{"compound": "Ni3Ga", "space_group": "Pm-3m", "system": "(110) surface, ending in half a plane of NiGa over 2 Ni", "method": "r2SCAN", "local magnetic moment of the topmost Ni atoms [Bohr magnetons]": 0.53}
{"compound": "cubic K4GeSe4", "space_group": "No. 218", "system": "Sb on the Ge site, direct coordinates 0.25 0.5 0, Wyckoff symbol 6c", "method": "r2SCAN+rVV10 with HSE06 band edges", "zero-phonon line (ZPL) for electron capture at q = +1 [eV]": 1.65, "dFC (electron capture, initial charge state +1) [eV]": 0.69, "average vibrational quantum for electron capture by a centre of charge +1 [meV]": 27, "lower-bound Huang-Rhys factor for capture of an electron by the defect with charge +1": 26.1, "classical NMP barrier (e⁻ capture, initial charge state +1) [eV]": 0.33, "free-to-bound emission peak (radiative electron capture, initial q = +1) [eV]": 0.96}
{"compound": "(101)-oriented tetragonal AgCu2TaS4 surface", "space_group": "No. 111", "system": "top layer half a layer of AgCu, then S", "method": "r2SCAN", "γ_surf [J/m²]": 0.52}
{"compound": "tetragonal Rb2NaHoF6", "space_group": "No. 87", "system": "Ho on the Na site", "method": "r2SCAN with HSE06 band edges", "remark": "further charges may be stable", "number of unpaired non-4f electrons (q = +2)": 0.00, "number of unpaired non-4f electrons (q = +1)": 1, "number of unpaired non-4f electrons (q = 0)": 0.00}
{"compound": "tetragonal TiSnO4", "space_group": "No. 109", "system": "Sn on the Ti site, at the allowed chemical potentials that minimize its formation energy", "method": "r2SCAN with HSE06 band edges", "remark": "Its formation energy is below zero at every Fermi level, so either the crystal takes up this defect in bulk, or a competing phase that would limit it isn't listed", "formation energy in the 0 charge state with the Fermi level at the valence band maximum [eV]": -0.20}
{"compound": "monoclinic HgCd2Se3", "space_group": "No. 9", "system": "Hg on the Cd site, at (0.5, 0.08, 0.5) on Wyckoff site 4a, growth optimized to form this defect", "method": "r2SCAN+rVV10 with HSE06 band edges", "formation energy in the +2 charge state with the Fermi level at the valence band maximum [eV]": 0.72, "formation energy in the 0 charge state with the Fermi level at the valence band maximum [eV]": 0.05}
{"compound": "monoclinic K2Ca6Si4O15", "space_group": "No. 13", "system": "interstitial O", "method": "r2SCAN with HSE06 band edges", "(2+/+) CTL above the VBM [eV]": 0.67, "(2+/+) CTL below the CBM [eV]": 5.99, "(+/0) CTL above the VBM [eV]": 0.98, "(+/0) CTL below the CBM [eV]": 5.68, "(0/2-) CTL above the VBM [eV]": 2.70, "(0/2-) CTL below the CBM [eV]": 3.96}
{"compound": "(001)-oriented triclinic NaLiCO3 surface", "space_group": "No. 1", "system": "top layer Na, then O, from the bulk band edges", "method": "HSE06", "valence band maximum below the vacuum level [eV]": 5.87}